Computed values

We ran LAK on r2SCAN geometries on an O atom (bonded to 2 In and 2 Zn; 3.44 Å from the defect) at interstitial H (charge +1; as a hydroxyl; nearest metals Ga at 2.4 Å, Ga at 2.5 Å, Ga at 2.5 Å, Ga at 2.6 Å and Zn at 2.8 Å) in low-density non-crystalline InGaZnO<sub>4</sub> (mass density 5.24 g/cm³) (remark: such values missed their lab check; a learned potential made the glass) and found that its nuclear quadrupole coupling constant C_Q of ¹⁷O is -2.75 MHz.